DFT results

compound & space group & case & method & result \\
\hline
Bi$_{2}$AlFeO$_{6}$ & Cm, monoclinic & with the lattice vectors of Bi$_{2}$RuFeO$_{6}$ & DFT-PBE & mean nearest-neighbour distance 1.957 Å; average distance from the Al site to its 6 nearest neighbors 2.002 Å \\
ScInGa$_{2}$O$_{6}$ & R3, rhombohedral & (0001) in-plane biaxial strain of +1.6% & DFT-PBEsol & average volume per atom 11.0 Å^3/atom \\